formula; symmetry; system; functional; remark; result
protolysis reaction RhCl3(g) + (CH3)2NNH2(g) → Rh(CH3N(CH3)NH)Cl2(g) + HCl(g); -; -; transition-state theory with Eckart tunneling on ωB97M-V//ωB97X-D3(BJ); "this method missed its lab check on rates; in ωB97M-V at 300 °C it's limited by collisions, so only an upper bound; a ground state's spin is unsure; overstated, as the saddle lies below the reactants"; "log10 of the fraction of collisions leading to reaction at 100 °C (high-pressure limit) 0.0; log10 of the fraction of collisions leading to reaction at 200 °C (high-pressure limit) 0.0; log10 of the fraction of collisions leading to reaction at 300 °C (high-pressure limit) 0.0; log10 of the fraction of collisions leading to reaction at 400 °C (high-pressure limit) 0.0"
α-cristobalite SiO2(101) with single silanols (one OH per surface Si) at 4.9 per nm²; -; "reaction O-WCl4* + N2H4 → O-WCl3(NHNH2)* + HCl (co-reactant's ligand exchange; following O-H* + WCl5 → O-WCl4* + HCl; the grafted W is bonded to one O and one OH of the surface), 1.63 nm² slab cell"; r2SCAN+rVV10; "not checked against measurements; other bonds change too"; "ΔE_rxn from the separated reactants to the separated products 0.02 eV; reaction energy from separated reactants to adsorbed products, before desorption -0.75 eV; ΔE_des of the gaseous product 0.77 eV"
Br/Si(100) at a coverage of 1.7 nm⁻² (substrate initially bare with p(2×2) buckled dimers); -; recoil ejection of Br from the surface, outward normal impulse on an outermost bromine atom bound to 1 surface silicon atom, 1.18 nm² simulation cell at 0 K; r2SCAN; this method missed its lab check on differences between elements' cohesive energies; unrelaxed removal energy of neutral Br (all atoms fixed) 3.64 eV
rutile SnO2; -; Ca on the Sn site, charge 0, spin 1, about C2v symmetry, nucleus: Sn with 6 O at 2.06 to 2.07 Å, 3.63 Å from the atom with the most spin, mean of 2 alike; HSE06; the isotropic part lacks core polarization; "Fermi contact term of the ¹¹⁹Sn hyperfine interaction 5.94 MHz; axial component b of the tin-119 hyperfine tensor (A∥ = A_iso + 2b) -0.25 MHz"
the reaction MoP(PF3)4* → Mo(PF3)4* + P* on Mo/N-terminated β-Mo2N(001); -; -; rev-vdW-DF2; "this method missed its lab check; a pose with a barely broken bond is lower; only an estimate, as no saddle converged"; transition-state energy relative to the adsorbed reactant 0.05 eV
the reaction HCHO* → CH2* + O* on Ru(0001) precovered with 2.0 CH2CHCHCH2 per nm²; -; 1.02 nm² cell; optB88-vdW//rev-vdW-DF2; not checked against measurements; energy of reaction with all species adsorbed separately -0.88 eV
aqueous cleavage of the Si-Sb bond of SiH2(OH)-SbH2 (a cluster model of antimony-doped silicon) by HF2⁻ with NH4⁺; -; with 3 extra water molecules treated explicitly, 1 mol L⁻¹ preassembled etchant, via an associative pathway; ωB97M-V/SMD//B3LYP-D4; this method missed its lab check; "Gibbs energy of activation at 25 °C taken as the largest increase from the reactants or any preceding minimum 48.7 kJ/mol; decadic logarithm of the Eyring–Polanyi rate per bond in s⁻¹ at 25 °C with the pre-formed etchant complex at 1 mol dm⁻³ 4.3"
CH2NC(ads) → CHNC(ads) + H(ads) on RuAl(110) with mixed Al/Ru termination; -; -; harmonic transition-state theory on RPBE//rev-vdW-DF2; the barrier may be far too high, as the path may not begin at the reactant's lowest pose; "log10(k1/s⁻¹), forward step, T = 200 °C 5.9; log10(k1/s⁻¹), forward step, T = 300 °C 7.0; log10(k1/s⁻¹), forward step, T = 400 °C 7.7; log₁₀(k_−1/s⁻¹), reverse step, per site with θ = 1 for each reacting adsorbate, T = 300 °C 7.4"
OH-terminated α-Al2O3(0001) with 15.3 bridging OH nm⁻²; -; "band of the bend of OH bonded to two Al (the 2nd highest in wavenumber of 7 such; 2 modes per cell) at the reacting site before the step O-H* + (O)2MoF4* → (O)3MoF3* + HF (earlier: MoF6 binds at O-H and loses F as HF, then the grafted group loses F as HF to another O-H), lateral cell size 1.4 nm²"; rev-vdW-DF2; such values missed their lab check in r2SCAN+rVV10; intensity-weighted mean harmonic frequency 946 cm⁻¹
Si adatom on Rh(211) precovered with 4.5 Si atoms per nm²; -; simulation cell of 1.78 nm² in the surface plane; r2SCAN+rVV10//rev-vdW-DF2; "the same calculation in rev-vdW-DF2 missed its lab check on clean surfaces; the slab's lower magnetic state isn't used; the clean surface's cell may differ in width"; change in adsorption energy relative to the clean surface (positive = weaker binding) 0.75 eV
4H-SiC; -; N–C defect pair (N_i–C_i), ground-state configuration in each charge state; HSE06; not checked against measurements; "ΔE^f (q = +1, EF = Ev, hydrostatic, ΔV/V0 = -1.5%) 407 meV; ΔE^f (q = +1, EF = Ev, hydrostatic, ΔV/V0 = +1.5%) -393 meV; change in defect formation energy at -2% biaxial strain in the (001) plane for charge state +1, with the Fermi level at the VBM 1524 meV; change in defect formation energy at +2% biaxial strain in the (001) plane for charge state +1, with the Fermi level at the VBM -1265 meV; E_form(ε = -1%) − E_form(ε = 0), uniaxial σ ∥ [100], q = +1, EF = EV, lowest-energy orientation 56 meV; E_form(ε = +1%) − E_form(ε = 0), uniaxial σ ∥ [100], q = +1, EF = EV, lowest-energy orientation -383 meV"
triclinic ordered GeSe0.25S0.75; P-1, triclinic; K on the Ge site, atomically ordered alloy, substitution at the 2i Wyckoff site, 3 neighbouring S atoms, average site–S distance 2.44 Å; DD-RSH-CAM; this method missed its lab check; "highest stable charge q 0.00 e; lowest stable charge state q -1 e"
reaction Ni(dmap)2(g) + AlH3(N(CH3)3)(g) → NiAl(s) + 2 CH3N(CH3)CH2C(CH3)O(g) + N(CH3)3(g) + 5/2 H2(g); -; dmap: 1-dimethylamino-2-propoxide; optB88-vdW//rev-vdW-DF2; this method missed its lab check, putting depositions too far uphill; "reaction energy without zero-point or thermal corrections 0.04 eV; reaction Gibbs energy at 200 °C with all gaseous species at partial pressures of 1 bar -3.09 eV; reaction Gibbs energy at 300 °C with all gaseous species at partial pressures of 1 bar -3.66 eV; reaction Gibbs energy at 400 °C with all gaseous species at partial pressures of 1 bar -4.24 eV"
Zn2SnO4; P4122; interstitial Co; r2SCAN with HSE06 band edges; "a lower state may be missing; less sure for a partly filled d or f shell; the host's gap may be too narrow; the guest may have taken a host atom's site"; "(3+/2+) triple donor level above the valence band 2.02 eV; (3+/2+) triple donor level below the conduction band 1.25 eV; (2+/+) double donor level above the valence band 3.15 eV; (2+/+) double donor level below the conduction band 0.12 eV"
reactant complex of the gas-phase ligand exchange NiCl2 + Si(CH3)3(N(CH3)2) → Ni(N(CH3)2)Cl + SiCl(CH3)3; -; total spin 1; ωB97X-D3(BJ); -; "Si–Cl distance (bond formed in the reaction) 3.84 Å; Mayer bond order of the new Si–Cl bond made by the reaction 0.00"
hydroxylated anatase TiO2(001) surface (4.7 terminal OH/nm²); -; Zr atom (bonded to 4 Cl, and to 3 O of the surface) of intact adsorbed ZrCl4, adsorbed at an areal density of 0.78/nm²; HSE06 ΔSCF on r2SCAN+rVV10 geometries; "its lab check passed, but had no case like this; the real surface's full reconstruction is left out; its calibration, in a metal, may not carry over; less sure for a transition metal in a compound"; Zr 3d5/2 core-level binding energy (CLBE, from the surface's pre-adsorption vacuum level, aligned to one measured peak) 187.94 eV
monoclinic ZrO2; -; Ir on the Zr site, μ_tot(q = -1) = 0 μB, μ_tot(q = -2) = 1 μB; HISS; one charge is never the lowest (negative U); "mass-weighted lattice relaxation ΔQ between the -1 and -2 charge states 14.77 amu^½ Å; maximum ionic displacement between the -1 and -2 charge states 1.00 Å"
Al2MgO4 spinel; Fd-3m, cubic; Bi on the Mg site; DD-RSH-CAM; "spin-orbit coupling matters here, and is left out; the host's gap may be too wide"; "(2+/+) double donor level above the valence band 3.06 eV; (2+/+) double donor level below the conduction band 6.17 eV; (+/0) donor level above the valence band 7.09 eV; (+/0) donor level below the conduction band 2.15 eV; (0/−) acceptor level above the valence band 7.76 eV; (0/−) acceptor level below the conduction band 1.47 eV"
In-Ga-O in the amorphous phase (In:Ga at. ratio 3:1); -; "O atom (bonded to 2 In and 1 Ga; 3.75 Å from the defect) at interstitial H (charge -1; as H on metal; nearest metals Ga at 1.6 Å, Ga at 2.9 Å, In at 2.9 Å, In at 3.0 Å and Ga at 3.2 Å)"; r2SCAN; "such values missed their lab check; a learned potential made the glass; usually not the lowest form at this charge"; "¹⁷O quadrupole coupling constant (C_Q) 5.64 MHz; quadrupole asymmetry parameter η 0.53"
As dangling bond (backed by one As, one Ga and one In) with added NH2 near the interface of Al2O3 on As-terminated In0.5Ga0.5As(001); -; in In0.5Ga0.5As, 1.3 Å from the lower As-terminated In0.5Ga0.5As(001)/Al2O3 interface (no. 2); HSE06; "one site in one model; the site was built around H, so may be tight; a lower structure may be missing; the passivant also bonds to other atoms; its depth differs with its charge; not checked against measurements"; "binding energy with respect to a gas-phase NH2 radical, positive when bound, with charge q = 0 before and after 2.91 eV; binding energy (positive if bound) relative to a free NH2 radical, Fermi level at the VBM of In0.5Ga0.5As 2.74 eV; binding energy (positive if bound) relative to a free NH2 radical, Fermi level at mid-gap of In0.5Ga0.5As 2.48 eV; binding energy of NH2 (positive for bound) referenced to the free NH2 radical, EF at the conduction-band minimum of In0.5Ga0.5As 2.22 eV"
Pca2_1 Hf0.5Zr0.5O2(001) ferroelectric capacitor with Ir(001) electrodes under short-circuit boundary conditions; -; 8 cation planes in the ordered alloy film, lattice mismatch taken up by straining the fcc iridium, sharp-interface monodomain model, polarization relative to the cubic fluorite parent; RPBE on r2SCAN+rVV10 geometries; "the same calculation in HSE06 missed its lab check; the electrode is strained by up to 7.4%; an electrode reconstructed"; "Schottky barrier for electrons ΦBn (P away from the contact) 1.91 eV; electron Schottky barrier height with polarization pointing toward the interface 2.71 eV; hole injection barrier at the electrode from which the polarization points away 2.24 eV; hole injection barrier at the electrode to which the polarization points 1.44 eV"
amorphous HfO2 with 6.7 OH per nm²; -; "surface Hf atom (bonded to 7 O; 3.1 Å below the adsorbate-free surface's top heavy atom) beside intact adsorbed TiF4, coverage 0.84 per nm²"; r2SCAN+rVV10; "one small patch, and a learned potential made the glass; partly dissociated, with a bond stretched by over 18%; a bond of the surface opens"; "Hf-O bond length (min) 2.07 Å; maximum bond distance r_max(Hf–O) 2.23 Å"
trigonal Al3Ni2; P-3m1, trigonal; V solute, Δμi ≤ 0 and vacancy E_f ≥ 0 as the only bounds on the rich limits, no limits from other compounds; PBEsol on r2SCAN geometries; "the same calculation in r2SCAN missed its lab check; this route is in doubt"; "equilibrium activation energy for diffusion by the Ni vacancy mechanism, relative to its most stable site (Ni-rich limit) 6.04 eV; equilibrium Ea for Al-vacancy-assisted diffusion from the ground-state site, Ni-rich 2.74 eV; equilibrium Ea for Ni-vacancy-assisted diffusion from the ground-state site, Al-rich 2.12 eV; equilibrium activation energy for diffusion by the Al vacancy mechanism, relative to its most stable site (Al-rich limit) 3.99 eV"
AB-type Pt-on-Pt(111) thermal ALD (A = Pt(acac)2, B = N2H4); -; doses: 10 Pa for 2 s then 100 Pa for 10 s, with 5 s purges, acac: acetylacetonate; a mean-field microkinetic model on r2SCAN+rVV10//rev-vdW-DF2 (worse than guessing on published processes); "this model missed its lab check; the model has no sink for the precursor's carbon, so any that stays limits growth; no sign that the precursor is stable"; upper bound of the ALD temperature window, 50–400 °C scan 400 °C